hydroxylated monoclinic ZrO2(-111) surface (4.5 bridging OH/nm²), Cl atom (in Cl2HHfO; bonded to Hf) of the adsorbed product of the step O-HfCl3* + H2O → O-HfCl2(OH)* + HCl (earlier: HfCl4 binds at O-H and loses Cl as HCl), surface concentration Γ = 0.75 nm⁻² by r2SCAN+rVV10 (remark: the product may have lower forms) → bonded Cl–Hf distance 2.38 Å, z − z(top heavy atom of the adsorbate-free surface) 2.9 Å